Computed values

Formula & Symmetry & System & Method & Remark & Result \\
\hline
Ni9AlGe2 & P4/mmm, #123 & - & PBEsol & - & electronic density of states near the Fermi level (within about 0.4 eV) 0.862 states/eV per atom; spin polarization ratio near the Fermi energy -8.37 %; largest atomic spin magnetic moment 0.121 μ_B \\
Y3PtGa3Sn2 & P-62m & (10-10) surface, 6.3 Å film & SG4 & doubtful: it includes the strain energy of another functional's geometry & specific surface energy 1.01 J/m2 \\
Zr4NbC4 & I4/m & (001) surface, 7.0 Å film & PBEsol & - & specific surface energy 1.83 J/m2 \\
NbTe2 & P-6m2, #187 & freestanding sheet, N = 3 layers & r²SCAN+D3(BJ) & - & E_vac − E_F 5.24 eV \\